First-principles data

RhCoSc2 [P4/mmm, no. 123] | r2SCAN | volume 16.0 Å³ per atom